First-principles data

| Formula | Case | Functional | Remark | Result |
|---|---|---|---|---|
| conversion of HF and Hf(OH)3(OHfF3) to HfF4 and Hf(OH)4 in an aqueous medium | undissociated solutes at 1 mol L⁻¹ in pure water, no explicit solvent molecules | ωB97M-V/SMD//B3LYP-D4 | checked against only a few measurements; the continuum hydrates HF too weakly | Gibbs free energy of reaction at 25 °C -31.5 kJ/mol; Δ_rE (electronic) -18.7 kJ/mol |
| H3PO4 + GeH(OH)(SiH3)2 → H2O + P(O)(OH)2(OGeH(SiH3)2) in aqueous solution | undissociated solutes at 1 mol L⁻¹ in pure water, no explicit solvent molecules | LC-ωPBE-D3(BJ)/SMD//B3LYP-D4 | checked against only a few measurements | Gibbs free energy of reaction at 25 °C -18.1 kJ/mol |
| conversion of HF and SiF2(OH)(GeH3) to SiF3(OH) and GeH4 in an aqueous medium | undissociated solutes at 1 mol L⁻¹ in pure water, no explicit solvent molecules | LC-ωPBE-D3(BJ)/SMD//B3LYP-D4 | checked against only a few measurements; the continuum hydrates HF too weakly | Gibbs free energy of reaction at 25 °C -117.6 kJ/mol |
| the aqueous reaction HF + W(O)2(OH)(NHW(O)2(OH)) → W(O)2(OH)(NH2) + W(O)2F(OH) | undissociated molecules at 1 mol/L in pure water, no explicit solvent | ωB97M-V/SMD//B3LYP-D4 | checked against only a few measurements; the continuum hydrates HF too weakly | Gibbs free energy of reaction at 25 °C -63.7 kJ/mol; Δ_rE (electronic) -64.3 kJ/mol |